Computed values

r²SCAN with spin–orbit coupling gives holes in Y2Ti4O11 (C2/c) (remark: The holes are so heavy that they may hop rather than move in bands, which the calculation assumes) a Seebeck coefficient at 900 K (doping 1e+18 per cm³) of 858 μV/K, a Seebeck coefficient at 900 K (doping 1e+19 per cm³) of 660 μV/K, a Seebeck coefficient at 900 K (doping 1e+20 per cm³) of 462 μV/K and a Seebeck coefficient at 900 K (doping 1e+21 per cm³) of 265 μV/K.